Relaxed structures from a DFT study of the reaction La-O + HF → La-F + H-O of one molecule with one La-O bond in amorphous La2Hf2O7

They can include metastable forms, forms that only their symmetry keeps from distorting, and reference structures, such as a clean host or a free molecule. Many lattices were held, and may come from another functional. Learned potentials proposed many of the starting structures, and made any amorphous part.

A cell of the film after the reaction (1 F, 1 H, 20 Hf, 20 La and 70 O atoms), relaxed in r2SCAN+rVV10:
112
Lattice="11.8788 0.213 0.0345 0.2146 11.7602 0.1071 0.031 0.102 11.602" pbc="T T T"
O 11.238 2.685 0.245
O 0.927 7.307 0.168
O 4.234 0.822 0.26
O 9.16 5.032 0.338
O 6.885 8.093 0.286
O 8.283 1.957 0.395
O 1.385 0.858 0.895
O 5.218 3.849 0.943
O 1.416 4.641 0.856
O 4.519 9.766 0.963
Hf 9.571 3.23 1.285
Hf 3.463 4.949 1.326
O 10.176 10.883 1.411
La 7.036 5.692 1.523
Hf 3.018 11.194 1.455
Hf 0.885 2.754 1.583
O 4.782 6.82 1.576
La 11.507 6.531 1.671
Hf 8.282 0.235 1.754
Hf 4.748 1.993 1.809
O 9.548 7.917 1.76
O 2.934 2.936 1.955
Hf 5.761 8.55 2.082
O 7.311 10.079 2.322
O 11.115 4.198 2.378
O 6.604 1.364 2.53
O 1.714 10.18 2.54
O 9.692 1.592 2.578
O 8.234 3.89 2.68
O 3.858 0.406 2.863
O 3.053 5.548 3.179
O 7.242 7.557 3.235
Hf 8.853 8.973 3.337
O 0.584 1.975 3.446
La 11.523 11.554 3.463
O 4.742 9.234 3.661
O 4.841 2.906 3.846
O 6.183 4.983 3.822
O 0.712 6.927 3.755
O 10.889 9.2 3.827
H 1.381 6.227 3.933
O 8.872 11.112 3.942
Hf 6.908 3.008 3.953
La 5.952 11.135 4.346
La 2.461 8.824 4.371
La 10.515 3.369 4.513
La 2.634 1.679 4.588
Hf 4.246 4.976 4.636
O 7.032 1.405 5.208
O 9.022 8.095 5.236
O 10.367 1.137 5.263
Hf 11.148 7.795 5.258
O 8.21 3.822 5.415
O 10.742 5.739 5.362
O 1.695 11.27 5.391
F 2.901 6.617 5.487
La 7.41 6.236 5.56
O 3.125 3.735 5.719
O 4.203 0.32 5.76
Hf 8.833 11.886 5.903
O 5.254 6.017 5.998
O 0.784 8.516 6.097
O 7.32 10.618 6.348
O 3.694 9.269 6.357
O 10.153 10.641 6.858
O 1.794 1.657 7.026
Hf 3.084 10.98 6.988
La 11.654 0.52 7.158
O 10.524 3.381 7.154
La 5.697 1.23 7.405
Hf 8.356 3.34 7.424
Hf 10.884 5.451 7.382
O 10.815 7.548 7.401
O 8.319 1.305 7.617
Hf 2.492 3.554 7.614
O 0.923 4.865 7.571
La 4.126 7.315 7.565
La 8.678 9 7.649
O 6.439 3.548 7.762
O 8.792 5.378 7.788
O 6.707 7.481 7.811
O 1.419 10.389 8.051
Hf 0.443 8.656 8.164
O 3.557 5.142 8.428
O 4.017 2.498 8.495
O 4.255 11.404 8.609
O 1.927 7.676 8.97
O 0.596 0.709 9.459
O 10.9 5.303 9.538
La 11.257 2.819 9.565
O 1.691 3.247 9.646
O 8.716 3.301 9.569
O 7.426 9.622 9.562
O 6.251 1.157 9.667
La 5.175 4.102 9.735
O 11.073 9.466 9.676
O 9.981 0.597 9.838
Hf 6.667 7.685 9.84
O 4.802 8.392 9.757
La 2.728 1.115 9.932
Hf 8.898 5.444 9.948
O 8.815 7.432 9.855
La 1.453 5.566 10.035
Hf 8.186 1.294 10.139
O 6.844 5.684 10.389
La 5.696 10.818 10.588
O 3.565 5.765 11.065
La 11.943 11.191 11.114
O 2.446 10.584 11.183
La 3.088 8.257 11.323
La 9.081 9.296 11.398
O 7.895 11.444 11.569

A cell of the film with the gas or its products, at a minimum along the reaction's path (1 F, 1 H, 20 Hf, 20 La and 70 O atoms), relaxed in r2SCAN+rVV10:
112
Lattice="11.8788 0.213 0.0345 0.2146 11.7602 0.1071 0.031 0.102 11.602" pbc="T T T"
O 4.087 0.907 0.219
O 11.261 2.63 0.197
O 7.02 8.034 0.24
F 11.768 8.498 0.199
O 8.282 1.938 0.334
O 9.129 5.002 0.314
O 1.367 4.526 0.7
O 4.559 9.766 0.86
O 5.16 3.914 1.003
O 1.213 0.682 1.167
Hf 9.593 3.195 1.236
Hf 3.311 5.184 1.32
O 2.094 6.922 1.295
O 10.163 10.846 1.381
La 6.971 5.578 1.471
O 4.879 6.809 1.514
Hf 3.008 11.137 1.484
Hf 0.862 2.687 1.599
Hf 8.276 0.222 1.692
La 11.777 6.449 1.69
Hf 4.664 2.062 1.774
O 9.735 8.1 1.893
H 10.487 8.736 1.901
Hf 5.839 8.541 1.988
O 2.869 3.042 2.083
O 11.143 4.161 2.333
O 7.301 10.083 2.258
O 6.563 1.351 2.436
O 9.699 1.545 2.514
O 8.271 3.834 2.64
O 1.851 9.962 2.58
O 3.826 0.423 2.823
O 7.31 7.545 3.151
O 3.206 5.711 3.347
La 11.623 11.57 3.431
O 0.539 1.986 3.492
Hf 8.754 9.067 3.496
O 4.777 9.19 3.535
O 0.468 6.924 3.672
O 4.895 2.82 3.854
Hf 6.966 2.933 3.904
O 6.297 4.918 3.874
La 2.574 8.155 3.947
O 10.752 9.366 3.947
O 8.717 11.16 3.918
La 5.911 11.153 4.226
La 10.519 3.385 4.513
La 2.576 1.663 4.589
Hf 4.363 4.787 4.553
O 10.317 1.131 5.227
O 6.986 1.375 5.188
Hf 11.166 7.777 5.175
O 8.93 8.057 5.276
O 8.221 3.77 5.389
O 10.643 5.714 5.363
O 1.596 11.377 5.409
O 3.064 3.757 5.642
La 7.328 6.244 5.601
O 4.142 0.228 5.678
O 4.938 6.229 5.759
Hf 8.801 11.88 5.882
O 0.909 8.298 6.021
O 3.611 8.999 6.123
O 7.294 10.588 6.309
O 10.131 10.613 6.759
Hf 3.062 10.726 6.751
O 1.55 1.838 6.928
La 11.659 0.469 7.096
O 10.488 3.383 7.151
La 5.65 1.158 7.32
Hf 8.32 3.326 7.389
Hf 10.847 5.45 7.354
O 10.804 7.532 7.354
Hf 2.437 3.554 7.523
O 0.919 4.936 7.548
O 8.26 1.283 7.614
La 4.141 7.333 7.638
La 8.734 9 7.625
O 6.388 3.574 7.666
O 8.754 5.366 7.764
O 6.621 7.381 7.778
O 1.459 10.305 7.947
Hf 0.434 8.601 8.075
O 3.97 2.448 8.335
O 3.55 5.145 8.36
O 4.209 11.25 8.428
O 1.835 7.672 9.113
O 0.598 0.64 9.413
O 10.946 9.546 9.388
La 11.256 2.76 9.504
O 8.691 3.279 9.529
O 10.902 5.259 9.525
O 7.421 9.579 9.514
O 6.184 1.156 9.619
O 1.716 3.19 9.567
La 5.128 4.043 9.698
O 9.961 0.598 9.825
La 2.746 0.986 9.758
O 8.821 7.388 9.796
Hf 6.695 7.624 9.826
O 4.839 8.367 9.781
Hf 8.902 5.391 9.931
La 1.51 5.439 9.954
Hf 8.153 1.28 10.074
O 6.83 5.62 10.341
La 5.703 10.791 10.514
O 3.616 5.676 10.972
La 11.902 11.136 11.089
O 2.403 10.615 11.182
La 3.045 8.304 11.285
La 9.13 9.288 11.278
O 7.89 11.414 11.489

A cell of the film after the reaction (1 F, 1 H, 20 Hf, 20 La and 70 O atoms), relaxed in r2SCAN+rVV10:
112
Lattice="11.8788 0.213 0.0345 0.2146 11.7602 0.1071 0.031 0.102 11.602" pbc="T T T"
O 4.068 0.897 0.224
O 11.27 2.657 0.188
O 7.031 8.028 0.242
F 11.742 8.473 0.17
O 8.272 1.949 0.334
O 9.075 4.99 0.311
O 1.343 4.572 0.728
O 4.565 9.76 0.883
O 5.128 3.892 0.971
O 1.183 0.675 1.21
Hf 9.597 3.207 1.231
Hf 3.278 5.193 1.335
La 6.884 5.486 1.419
O 2.112 6.967 1.352
O 10.122 10.797 1.413
O 4.88 6.804 1.504
Hf 2.998 11.137 1.487
Hf 0.846 2.713 1.61
Hf 8.275 0.232 1.683
La 11.779 6.552 1.739
Hf 4.648 2.046 1.781
O 9.579 7.862 1.859
H 8.772 7.319 1.969
Hf 5.866 8.519 1.994
O 2.857 3.044 2.076
O 11.125 4.186 2.332
O 7.319 10.076 2.268
O 6.554 1.343 2.439
O 9.73 1.533 2.479
O 8.261 3.806 2.637
O 1.868 9.964 2.608
O 3.824 0.415 2.83
O 7.351 7.5 3.112
O 3.236 5.709 3.36
La 11.634 11.577 3.405
O 0.539 2.017 3.506
Hf 8.852 9.112 3.452
O 4.825 9.153 3.562
O 0.519 6.87 3.755
O 4.888 2.819 3.851
Hf 6.96 2.924 3.909
O 6.295 4.91 3.86
O 10.818 9.324 3.875
O 8.756 11.166 3.923
La 2.593 8.153 3.956
La 5.923 11.132 4.233
La 10.519 3.402 4.514
La 2.575 1.661 4.599
Hf 4.377 4.783 4.573
O 10.321 1.149 5.225
O 6.989 1.369 5.189
Hf 11.177 7.786 5.191
O 8.945 8.116 5.237
O 8.21 3.773 5.388
O 10.584 5.738 5.373
O 1.608 11.38 5.422
La 7.366 6.263 5.553
O 4.147 0.216 5.68
O 3.067 3.755 5.651
O 4.981 6.22 5.773
Hf 8.814 11.891 5.885
O 0.907 8.334 6.038
O 3.622 8.981 6.131
O 7.297 10.613 6.334
O 10.147 10.609 6.731
Hf 3.073 10.71 6.756
O 1.525 1.857 6.928
La 11.67 0.463 7.084
O 10.48 3.393 7.147
La 5.658 1.136 7.326
Hf 8.313 3.328 7.387
Hf 10.832 5.455 7.361
O 10.807 7.541 7.361
Hf 2.427 3.561 7.528
O 0.907 4.942 7.547
O 8.274 1.282 7.62
La 4.173 7.324 7.646
La 8.737 9.019 7.631
O 6.38 3.548 7.679
O 8.739 5.365 7.764
O 6.653 7.412 7.771
O 1.478 10.31 7.966
Hf 0.446 8.606 8.083
O 3.958 2.436 8.325
O 3.548 5.144 8.364
O 4.218 11.238 8.431
O 1.842 7.669 9.123
O 0.597 0.632 9.419
O 10.95 9.565 9.383
La 11.254 2.752 9.494
O 8.69 3.275 9.527
O 10.888 5.252 9.524
O 7.448 9.588 9.53
O 6.178 1.153 9.631
O 1.718 3.192 9.576
La 2.746 0.973 9.748
La 5.109 4.027 9.691
O 8.836 7.382 9.806
Hf 6.719 7.634 9.822
O 4.859 8.373 9.784
O 9.964 0.604 9.855
Hf 8.89 5.385 9.928
La 1.485 5.442 9.966
Hf 8.151 1.282 10.078
O 6.809 5.62 10.32
La 5.721 10.785 10.539
O 3.583 5.695 10.987
La 11.899 11.128 11.092
O 2.392 10.609 11.196
La 3.07 8.295 11.292
La 9.173 9.271 11.315
O 7.894 11.417 11.496

A cell of the film after the gas was taken out (20 Hf, 20 La and 70 O atoms), relaxed in r2SCAN+rVV10:
110
Lattice="11.8788 0.213 0.0345 0.2146 11.7602 0.1071 0.031 0.102 11.602" pbc="T T T"
O 4.074 0.929 0.226
O 11.235 2.527 0.218
O 6.944 7.98 0.22
O 8.314 1.899 0.304
O 9.114 4.967 0.3
O 1.326 4.444 0.684
O 4.602 9.813 0.851
O 5.097 3.941 1.041
O 1.821 6.878 0.95
O 1.214 0.657 1.21
Hf 9.564 3.173 1.246
Hf 3.231 5.162 1.268
La 6.938 5.584 1.432
O 10.174 10.872 1.392
O 4.73 6.89 1.458
Hf 3.028 11.118 1.496
Hf 0.838 2.658 1.619
Hf 8.269 0.208 1.694
Hf 4.641 2.063 1.792
La 11.624 6.433 1.802
O 9.717 7.961 1.789
Hf 5.819 8.534 1.981
O 2.841 3.035 2.128
O 7.369 10.022 2.175
O 6.546 1.339 2.418
O 11.109 4.133 2.35
O 9.631 1.563 2.57
O 8.185 3.844 2.573
O 1.878 9.93 2.59
O 3.828 0.419 2.833
O 7.243 7.509 3.149
O 3.122 5.752 3.252
Hf 8.868 8.967 3.319
O 0.521 1.971 3.521
O 4.772 9.213 3.527
La 11.62 11.539 3.459
O 0.504 6.954 3.709
O 6.247 4.909 3.837
O 4.885 2.805 3.875
Hf 6.952 2.924 3.889
O 8.714 11.104 3.907
La 2.591 8.197 4.04
O 10.8 9.385 4.004
La 5.936 11.125 4.228
Hf 4.291 4.805 4.462
La 2.572 1.654 4.601
La 10.543 3.355 4.56
O 10.327 1.077 5.246
O 7.015 1.35 5.162
Hf 11.201 7.805 5.22
O 8.955 8.011 5.188
O 8.219 3.78 5.353
O 10.69 5.729 5.378
O 1.593 11.362 5.43
La 7.282 6.258 5.483
O 3.023 3.797 5.605
O 4.849 6.276 5.637
O 4.142 0.209 5.68
Hf 8.805 11.836 5.871
O 0.946 8.277 6.108
O 3.634 9.031 6.132
O 7.267 10.58 6.323
Hf 3.051 10.736 6.779
O 1.509 1.875 6.899
O 10.088 10.602 6.913
La 11.639 0.486 7.136
O 10.486 3.4 7.145
La 5.66 1.161 7.295
Hf 8.313 3.342 7.367
Hf 10.837 5.485 7.364
O 10.797 7.58 7.424
Hf 2.425 3.579 7.506
La 8.617 8.934 7.544
O 8.246 1.298 7.582
O 6.382 3.575 7.637
O 0.904 4.95 7.578
La 4.124 7.309 7.608
O 6.599 7.355 7.733
O 8.754 5.375 7.759
O 1.424 10.317 7.982
Hf 0.458 8.599 8.198
O 3.96 2.44 8.28
O 3.573 5.138 8.32
O 4.207 11.263 8.441
O 1.936 7.652 9.07
O 0.632 0.709 9.422
La 11.279 2.822 9.503
O 8.692 3.274 9.506
O 10.894 5.277 9.544
O 7.42 9.552 9.494
O 6.198 1.168 9.601
O 1.748 3.215 9.561
O 9.996 0.607 9.706
La 5.119 4.024 9.665
O 4.848 8.377 9.719
La 2.781 1.011 9.765
O 8.804 7.382 9.789
Hf 6.688 7.606 9.8
Hf 8.888 5.383 9.924
O 11.262 9.357 9.891
Hf 8.18 1.262 10.03
La 1.505 5.466 9.989
O 6.817 5.602 10.327
La 5.738 10.795 10.488
O 3.635 5.616 10.934
O 2.394 10.612 11.208
La 11.9 11.337 11.179
La 3.131 8.316 11.268
La 9.1 9.23 11.388
O 7.921 11.403 11.45

A cell of the film with the gas or its products, at a minimum along the reaction's path (1 F, 1 H, 20 Hf, 20 La and 70 O atoms), relaxed in r2SCAN+rVV10:
112
Lattice="11.8573 -0.4144 -0.0986 -0.4156 11.5964 -0.2173 -0.1021 -0.2218 11.5082" pbc="T T T"
Hf 10.386 7.256 -0.147
O 11.241 9.099 -0.051
O 5.082 4.324 0.103
O 6.855 8.681 0.331
O 4.015 1.741 0.41
O 7.79 3.671 0.599
O 1.791 11.28 0.553
La 0.94 4.45 0.654
O 10.383 1.049 0.918
La 8.512 10.706 0.869
La 1.731 8.968 0.972
O 4.249 9.591 1.015
La 7.399 5.842 1.408
O 3.04 5.308 1.539
O 5.069 6.888 1.512
O 9.47 7.463 1.619
Hf 4.195 3.443 1.715
La 0.479 0.74 2.016
Hf 5.802 8.769 2.085
La 9.212 2.689 2.21
La 4.314 0.099 2.258
O 10.365 10.386 2.357
O 5.486 2.145 2.509
O 2.402 2.737 2.493
O 11.594 3.523 2.754
O 8.384 0.552 2.864
O 7.794 9.225 2.852
O 2.665 7.939 2.956
O 8.75 5.171 3.096
O -0.078 8.357 3.092
O 5.605 10.515 3.107
O 5.064 4.629 3.231
Hf 9.782 8.734 3.232
O 1.813 10.721 3.185
Hf 3.891 6.32 3.327
La 11.029 5.668 3.87
O 5.547 7.624 3.935
Hf 1.336 3.393 4.11
O 2.236 5.246 4.102
Hf 7.264 11.01 4.095
Hf 1.488 8.949 4.311
O 0.563 1.387 4.387
F 8.152 2.941 4.423
O 4.243 0.599 4.652
La 5.479 2.735 4.751
O 9.734 7.43 4.762
Hf 2.309 0.424 5.044
O 9.059 10.273 5.005
H 9.504 2.505 5.234
La 7.749 5.973 5.293
O 2.604 2.507 5.414
O 3.856 6.471 5.485
O 3.184 9.283 5.48
O 6.949 0.845 5.567
O 0.459 4.557 5.606
O 0.784 7.437 5.595
O 0.628 10.417 5.56
O 6.483 9.652 5.762
O 10.071 2.211 5.987
Hf 4.925 8.201 6
O 9.878 5.078 6.173
Hf 2.049 5.901 6.197
O 6.684 4.234 6.277
La 11.175 0.028 6.373
Hf 8.252 9.575 6.842
La 5.187 -0.08 6.858
O 2.722 0.398 7.047
O 4.737 2.491 7.112
Hf 11.144 3.7 7.142
O 6.013 6.862 7.051
La 10.746 7.202 7.074
O 8.447 7.591 7.056
La 7.864 2.414 7.3
O 2.78 4.452 7.388
O 10.311 9.567 7.499
Hf 2.7 2.443 7.553
O 9.002 0.006 7.673
O 0.472 2.452 7.744
O 4.499 9.284 7.716
La 2.121 9.663 7.725
O 2.559 7.135 7.838
La 5.062 4.909 7.882
O 0.216 5.716 8.124
O 6.466 0.818 8.545
O 9.799 3.36 8.608
O 7.191 9.482 8.649
O 0.5 8.492 9.045
O 6.98 3.89 9.163
La 7.418 7.163 9.187
O 3.324 2.048 9.402
Hf 7.955 -0.187 9.503
Hf 1.487 6.657 9.465
O 9.736 7.735 9.543
Hf 10.908 9.523 9.521
O 0.741 -0.111 9.583
O 3.144 10.761 9.604
O 5.292 6.46 9.928
La 10.922 1.379 10.085
O 8.462 1.697 10.116
O 9.368 10.757 10.075
La 4.854 9.284 10.227
O 2.372 5.055 10.342
Hf 8.703 3.769 10.363
La 5.739 2.054 10.497
Hf 2.458 0.671 10.648
O 2.859 7.628 10.771
O 8.639 5.771 10.876
O 6.723 -0.346 11.095
O 10.486 3.466 11.313
Hf 3.966 5.883 11.345
O 0.211 6.584 11.349
O 1.014 2.014 11.407

A cell of the film with the gas or its products, at a minimum along the reaction's path (1 F, 1 H, 20 Hf, 20 La and 70 O atoms), relaxed in r2SCAN+rVV10:
112
Lattice="11.8788 0.213 0.0345 0.2146 11.7602 0.1071 0.031 0.102 11.602" pbc="T T T"
O 11.335 2.687 0.214
O 4.185 0.868 0.257
O 8.347 1.919 0.344
O 9.183 4.984 0.329
O 6.989 8.01 0.299
O 0.277 8.384 0.322
O 1.406 4.697 0.836
O 4.561 9.738 0.879
O 5.186 3.927 0.998
O 1.3 0.738 1.186
H 0.579 8.752 1.183
Hf 9.638 3.182 1.252
Hf 3.444 5.144 1.382
O 10.212 10.85 1.409
La 7.101 5.656 1.545
Hf 3.039 11.143 1.522
Hf 0.916 2.755 1.629
O 4.921 6.762 1.626
F 2.236 7.078 1.571
Hf 8.323 0.208 1.711
Hf 4.729 2.046 1.797
La 11.591 6.502 1.802
O 9.576 7.838 1.896
O 2.933 3.052 2.039
Hf 5.826 8.533 2.047
O 7.351 10.044 2.243
O 11.151 4.178 2.371
O 6.615 1.344 2.451
O 9.748 1.543 2.534
O 8.303 3.832 2.642
O 1.835 9.936 2.554
O 3.866 0.435 2.853
O 7.22 7.568 3.296
O 3.212 5.659 3.387
Hf 8.848 8.973 3.395
La 11.622 11.549 3.43
O 0.61 2.033 3.508
O 4.731 9.251 3.547
O 0.512 6.931 3.707
O 4.945 2.833 3.847
Hf 7.019 2.933 3.925
O 6.357 4.918 3.92
O 8.766 11.136 3.916
O 10.817 9.356 3.954
La 2.596 8.191 4.059
La 5.98 11.137 4.261
La 2.626 1.666 4.63
La 10.581 3.375 4.551
Hf 4.424 4.797 4.59
O 10.375 1.111 5.242
O 7.034 1.359 5.193
Hf 11.194 7.793 5.209
O 8.999 8.045 5.265
O 8.277 3.754 5.407
O 10.702 5.715 5.387
O 1.678 11.381 5.457
La 7.374 6.288 5.62
O 4.202 0.221 5.712
O 3.207 3.731 5.726
O 4.968 6.27 5.772
Hf 8.852 11.851 5.877
O 0.954 8.313 6.051
O 3.664 8.996 6.184
O 7.331 10.602 6.366
O 10.178 10.604 6.8
Hf 3.127 10.727 6.811
O 1.538 1.911 6.931
La 11.708 0.469 7.116
O 10.531 3.391 7.173
La 5.712 1.141 7.351
Hf 8.371 3.322 7.404
Hf 10.894 5.456 7.378
O 10.846 7.539 7.386
O 8.304 1.284 7.614
Hf 2.494 3.563 7.577
O 0.972 4.943 7.594
O 6.436 3.57 7.707
La 4.195 7.316 7.688
La 8.78 9.008 7.69
O 8.802 5.37 7.787
O 6.665 7.386 7.823
O 1.504 10.301 7.989
Hf 0.483 8.597 8.109
O 4.018 2.438 8.373
O 3.616 5.143 8.451
O 4.262 11.259 8.478
O 1.898 7.658 9.119
O 0.681 0.664 9.412
La 11.319 2.771 9.507
O 8.737 3.271 9.546
O 10.938 5.268 9.547
O 11.019 9.502 9.468
O 1.79 3.213 9.644
O 7.483 9.561 9.578
O 6.246 1.161 9.652
La 5.211 4.019 9.713
O 10.044 0.639 9.77
La 2.815 0.999 9.83
O 4.873 8.396 9.817
Hf 8.934 5.38 9.949
O 8.861 7.378 9.867
Hf 6.736 7.635 9.875
La 1.516 5.443 10.019
Hf 8.221 1.262 10.084
O 6.867 5.621 10.372
La 5.785 10.79 10.583
O 3.559 5.841 11.08
La 11.93 11.152 11.068
O 2.458 10.65 11.201
La 3.047 8.356 11.25
La 9.205 9.184 11.467
O 7.982 11.398 11.501

A cell of the film with the gas or its products, at a minimum along the reaction's path (1 F, 1 H, 20 Hf, 20 La and 70 O atoms), relaxed in r2SCAN+rVV10:
112
Lattice="11.8788 0.213 0.0345 0.2146 11.7602 0.1071 0.031 0.102 11.602" pbc="T T T"
O 0.931 7.426 0.139
O 4.492 0.781 0.32
O 8.329 1.906 0.348
O 11.361 2.692 0.258
O 9.136 4.968 0.297
O 6.934 8.073 0.271
O 1.962 1.237 0.801
O 1.503 4.714 0.897
O 5.183 3.88 0.953
O 4.481 9.78 0.959
Hf 9.632 3.238 1.185
Hf 3.538 5.088 1.328
F 11.973 11.703 1.347
La 7.173 5.777 1.544
O 4.811 6.84 1.467
Hf 3.04 11.216 1.506
Hf 1.02 2.823 1.615
H 10.557 0.959 1.662
La 11.58 6.532 1.749
O 9.671 10.389 1.69
O 9.466 7.683 1.78
Hf 8.327 11.89 1.792
Hf 4.722 2.025 1.868
Hf 5.738 8.581 2.062
O 9.882 1.307 2.301
O 3.02 3.194 2.308
O 11.138 4.175 2.348
O 7.085 10.149 2.295
O 6.604 1.398 2.541
O 8.435 3.676 2.741
O 1.959 10.09 2.751
O 3.848 0.458 2.913
O 3.201 5.878 3.23
O 7.191 7.586 3.194
Hf 8.838 9.026 3.208
O 0.623 1.925 3.396
O 0.569 6.974 3.676
O 4.753 9.166 3.679
La 11.727 11.357 3.691
O 6.313 4.967 3.779
O 10.774 9.28 3.881
O 4.943 2.856 3.988
Hf 6.985 2.977 3.995
O 8.581 11.135 3.999
La 2.59 8.27 4.179
La 5.907 11.097 4.371
La 10.559 3.411 4.493
Hf 4.326 4.869 4.46
La 2.594 1.75 4.669
Hf 11.143 7.735 5.14
O 10.257 1.183 5.199
O 8.96 8.047 5.167
O 7.021 1.446 5.302
O 10.71 5.672 5.342
O 8.225 3.881 5.424
La 7.321 6.331 5.547
O 1.544 11.457 5.558
O 3.07 3.923 5.665
O 4.897 6.318 5.655
O 4.085 0.257 5.799
Hf 8.782 11.859 5.899
O 0.857 8.404 5.97
O 3.551 9.125 6.294
O 7.249 10.659 6.474
O 10.167 10.634 6.774
O 1.434 2.076 6.852
Hf 3.006 10.837 6.965
La 11.602 0.652 7.117
O 10.515 3.385 7.171
O 10.791 7.521 7.297
La 5.651 1.183 7.389
Hf 8.345 3.318 7.388
Hf 10.868 5.442 7.356
Hf 2.443 3.683 7.572
O 0.944 5.087 7.589
La 8.747 8.995 7.638
O 8.328 1.288 7.682
O 6.425 3.568 7.745
La 4.164 7.346 7.654
O 8.77 5.366 7.774
O 6.641 7.395 7.777
Hf 0.441 8.578 8.002
O 1.287 10.374 8.063
O 3.945 2.509 8.357
O 3.633 5.209 8.399
O 4.144 11.351 8.595
O 1.943 7.725 8.944
O 0.756 0.755 9.375
O 8.729 3.273 9.547
O 10.89 5.274 9.528
O 10.952 9.325 9.454
O 7.452 9.572 9.535
O 6.245 1.163 9.637
La 11.33 2.817 9.57
O 1.729 3.347 9.627
La 5.171 4.089 9.706
O 10.069 0.612 9.812
O 8.803 7.374 9.802
Hf 6.692 7.662 9.836
O 4.837 8.422 9.761
Hf 8.878 5.388 9.889
La 2.83 1.223 10.031
Hf 8.219 1.266 10.059
La 1.416 5.636 10.062
O 6.836 5.658 10.38
La 5.713 10.811 10.572
La 12.055 11.006 10.717
O 3.557 5.801 11.034
O 2.468 10.666 11.213
La 3.092 8.303 11.302
La 9.138 9.194 11.369
O 7.931 11.393 11.472

A cell of the film after the reaction (1 F, 1 H, 20 Hf, 20 La and 70 O atoms), relaxed in r2SCAN+rVV10:
112
Lattice="11.8788 0.213 0.0345 0.2146 11.7602 0.1071 0.031 0.102 11.602" pbc="T T T"
O 0.961 7.36 0.196
O 4.481 0.806 0.306
O 11.359 2.745 0.279
O 9.184 4.93 0.34
O 6.934 8.064 0.284
O 8.5 1.821 0.364
O 1.931 1.213 0.734
O 1.482 4.677 0.905
O 4.505 9.795 0.946
O 5.195 3.908 0.992
F 11.92 11.683 1.153
Hf 9.655 3.208 1.323
Hf 3.513 5.073 1.327
O 4.726 6.877 1.45
La 7.14 5.715 1.538
Hf 3.065 11.225 1.465
Hf 1.019 2.773 1.605
La 11.558 6.478 1.771
O 9.5 7.722 1.795
O 9.708 10.428 1.766
Hf 8.327 11.889 1.803
Hf 4.754 2.038 1.865
Hf 5.744 8.568 2.053
O 3.017 3.159 2.28
O 7.102 10.135 2.273
O 6.601 1.373 2.537
O 8.174 3.797 2.547
O 11.141 4.103 2.501
O 9.63 1.414 2.613
O 1.943 10.104 2.695
O 3.861 0.453 2.887
O 3.182 5.853 3.234
O 7.185 7.583 3.198
Hf 8.827 9.023 3.242
O 0.682 1.793 3.353
La 11.678 11.33 3.386
H 9.659 1.383 3.616
O 0.55 6.963 3.686
O 4.738 9.173 3.657
O 6.315 4.992 3.869
O 10.776 9.301 3.923
O 4.967 2.873 3.954
Hf 7.015 3.009 3.994
O 8.529 11.094 4.046
La 2.604 8.253 4.171
La 5.916 11.099 4.347
Hf 4.338 4.887 4.475
La 2.651 1.717 4.648
La 11.024 3.425 4.799
O 10.199 1.211 5.122
Hf 11.148 7.748 5.161
O 8.953 8.058 5.183
O 7.002 1.443 5.289
O 8.306 3.865 5.391
O 10.709 5.708 5.419
La 7.324 6.34 5.56
O 3.116 3.908 5.658
O 4.869 6.369 5.651
O 1.651 11.499 5.657
O 4.118 0.219 5.808
Hf 8.744 11.867 5.932
O 0.887 8.357 6.002
O 3.57 9.082 6.288
O 1.063 2.421 6.444
O 7.227 10.672 6.519
O 10.133 10.683 6.831
La 11.628 0.592 7.037
Hf 3.057 10.786 6.995
O 10.463 3.449 7.27
O 10.747 7.58 7.321
La 5.646 1.19 7.375
Hf 8.323 3.35 7.365
Hf 10.802 5.523 7.449
Hf 2.32 3.716 7.499
O 0.901 5.209 7.601
O 8.286 1.32 7.676
O 6.377 3.601 7.683
La 4.167 7.329 7.674
La 8.719 9.012 7.656
O 8.714 5.391 7.82
O 6.632 7.398 7.801
Hf 0.473 8.522 8.03
O 1.305 10.316 8.076
O 3.804 2.462 8.2
O 3.578 5.173 8.338
O 4.177 11.345 8.617
O 1.974 7.707 9.002
O 0.805 0.813 9.158
O 1.676 3.346 9.548
O 10.994 9.287 9.494
La 11.271 2.81 9.596
O 8.662 3.272 9.558
La 5.136 4.087 9.622
O 10.862 5.279 9.57
O 7.459 9.564 9.557
O 10.081 0.629 9.73
O 6.228 1.233 9.653
O 4.841 8.415 9.785
O 8.798 7.353 9.863
Hf 6.694 7.655 9.864
La 2.842 1.257 10.009
Hf 8.848 5.357 9.962
Hf 8.222 1.26 10.058
La 1.403 5.616 10.088
O 6.802 5.635 10.4
La 0.232 10.822 10.54
La 5.71 10.816 10.57
O 3.561 5.729 11.009
O 2.517 10.679 11.159
La 3.097 8.288 11.325
La 9.153 9.19 11.402
O 7.938 11.389 11.462
